When BaCu2Sb2 (space group P4/nmm) is calculated with GGA-PBEsol, the electronic density of states near the Fermi level (within about 0.2 eV) is 0.351 states/eV per atom.
We ran BLYP+SOC on a (001) slab of manganese disilicide (space group #139) (11.0 Å film) and found that its electronic density of states near the Fermi level (within about 0.2 eV) is 0.538 states/eV per atom, its largest local magnetic moment (spin contribution) is 0.962 Bohr magnetons and its maximum absolute m_orb over all atomic sites is 0.001 Bohr magnetons.
We ran r²SCAN on a (101̄0) slab of Mg₃Ir₂PdIn₃ (space group #189) (19.9 Å film) and found that its electronic density of states near the Fermi level (within about 0.2 eV) is 0.385 states/eV per atom.
When a (110) slab of MgYPt₂ (space group #225) (9.4 Å film) is calculated with HSE, the electronic density of states near the Fermi level (within about 0.2 eV) is 0.381 states/eV per atom.
We ran DFT-LDA on the (010) surface of Ba2In (space group Pnma) (11.7 Å film) and found that its electronic density of states near the Fermi level (within about 0.2 eV) is 1.020 states/eV per atom.
We ran GGA-PBEsol on a (010) slab of TiNbNi (space group #46) (9.1 Å film) and found that its electronic density of states near the Fermi level (within about 0.2 eV) is 1.206 states/eV per atom.
When a (110) slab of Ti₂Ru₃Ni₂Al₃ (space group #12) (8.0 Å film) is calculated with GGA-PBEsol, the electronic density of states near the Fermi level (within about 0.2 eV) is 0.541 states/eV per atom.
We ran optB86b-vdW on a (101̄1) slab of anti-CdCl2-type diyttrium carbide (15.2 Å film) and found that its electronic density of states near the Fermi level (within about 0.2 eV) is 0.952 states/eV per atom.
When ZrW₂MoN₂ (space group #99) is calculated with rev-vdW-DF2, the electronic density of states near the Fermi level (within about 0.2 eV) is 0.661 states/eV per atom.
We ran DFT-LDA on the (001) surface of CeO (space group Fm-3m) (9.8 Å film) and found that its electronic density of states near the Fermi level (within about 0.2 eV) is 2.667 states/eV per atom.
We ran r2SCAN+SOC on HfNbCSn (space group #164) and found that its electronic density of states near the Fermi level (within about 0.2 eV) is 0.336 states/eV per atom.
We ran r²SCAN on the (001) surface of Ca4IrZn (space group C2/c) (5.5 Å film) and found that its electronic density of states near the Fermi level (within about 0.2 eV) is 0.807 states/eV per atom.
We ran r²SCAN on the (110) surface of Mg2PdBi (space group P4/mmm) (4.6 Å film) and found that its electronic density of states near the Fermi level (within about 0.2 eV) is 0.363 states/eV per atom.
When a (110) slab of Ca₂Mg₃Y (space group #123) (5.4 Å film) is calculated with HISS (remark: doubtful), the electronic density of states near the Fermi level (within about 0.2 eV) is 0.714 states/eV per atom.
When a (112̄0) slab of Ni₃AuInBi (space group #156) (4.4 Å film) is calculated with r2SCAN+rVV10, the electronic density of states near the Fermi level (within about 0.2 eV) is 0.848 states/eV per atom.
When a (001) slab of Co₂PtNi₂ (space group #12) (8.1 Å film) is calculated with GGA-PBEsol, the electronic density of states near the Fermi level (within about 0.2 eV) is 1.422 states/eV per atom, the spin polarization P close to the Fermi level is -70.37 % and the largest local magnetic moment (spin contribution) is 2.036 Bohr magnetons.